Au2HgSiS3Te [Cm] was studied in PBEsol (remark: doubtful: it relaxed to a cell whose proportions differ from the given one's by over 8%), where its energy of formation equals -0.16 eV per atom.

Within r2SCAN, RuGa2 [Fddd] (at 3 GPa) is found to have a volume of 13.8 Å³ per atom.